Calculated properties

Al7P4Sb3 (R3m) / GGA-PBEsol / E_form: -0.29 eV/atom
Ga2GeO5 (Cmcm) / WC / theoretical band-gap energy: 2.60 eV
HfGeO4 (I-4m2) / evGW0@r2SCAN / theoretical band-gap energy: 5.55 eV
Zn7CaO12 (Im-3), (001) biaxial strain, ε = +3% / GGA-PBEsol / V/N: 10.5 A^3/atom
CoBa2SeO6 (Fm-3m) / PET-OMat-S (machine-learned potential) / V/N: 13.2 A^3/atom
Al5InAs5Sb (Cm), uniaxially strained by +1.6% along [010] / B1WC / theoretical smallest valence-to-conduction band gap at the same k-point: 1.764 eV
PtPd7Re (Imm2) / PET-OMat-S (machine-learned potential) / V/N: 15.2 A^3/atom
SiCl2F3I (Cmce), at 0.5 GPa / r2SCAN+D3(BJ)-ATM / hole effective mass (harmonic mean over directions): 1.317 m0
CaLu2ZrO6 (R3) / MACE-MPA-0+D3(BJ) (machine-learned potential) / G_VRH: 67.30 GPa / Hill-averaged Young's modulus: 175.1 GPa / elastic stiffness constant C11: 261.5 GPa / elastic stiffness constant C12: 129.2 GPa / elastic stiffness constant C13: 90.96 GPa / elastic stiffness constant C33: 196.9 GPa
RhMn2Se4 (C2/m), parallel spins / N12 (remark: doubtful: it relaxed to a cell whose proportions differ from the given one's by over 8%) / maximum spin magnetic moment on a single atom: 1.355 μB
ordered Sc3Sn0.5Ge0.5Te2 (C2/m) / SevenNet-l3i5 (machine-learned potential) (remark: without LO-TO splitting) / highest optical phonon frequency at Γ: 213 1/cm
AlPtCoTa (F-43m) / BLYP / electronic DOS in a window of about ±0.2 eV centered on the Fermi energy: 0.854 states/eV per atom / average Fermi velocity: 2.472 10⁵ m/s / spin polarization ratio near the Fermi energy: -52.91 % / maximum spin magnetic moment on a single atom: 1.151 μB